Computed values

compound, space group, method, average volume per atom [Å^3/atom]
vanadium dioxyfluoride, C2/m, r²SCAN, 13.0
GeSeTh, I4/mmm, r²SCAN, 24.2